DFT results

alpha-CsSnBr₃; HSE06 hybrid DFT; calculated minimum direct band gap 0.68 eV
orthorhombic K₂NiAs₂ in Cmcm; HSE06 hybrid DFT; calculated minimum direct band gap 1.41 eV
monoclinic Sr₃Sn₄Se₇ in P2₁/c; HSE06 hybrid DFT; calculated minimum direct band gap 1.40 eV
tetragonal LiSiBO₄ in I4̄; r2SCAN meta-GGA; calculated minimum direct band gap 7.89 eV
Be4P6N12S in I-43m; HSE06 hybrid DFT; calculated minimum direct band gap 5.91 eV
NaLaO2 in I41/amd; HSE06 hybrid DFT; calculated minimum direct band gap 4.63 eV
chalcopyrite CuAlSe₂ in I4̄2d; HSE06 hybrid DFT; calculated minimum direct band gap 2.33 eV; vs measured: band gap 2.7 eV (chalcopyrite, 298 K)
monoclinic Rb₃LuBr₆ in P2₁/c; HSE06 hybrid DFT; calculated minimum direct band gap 5.83 eV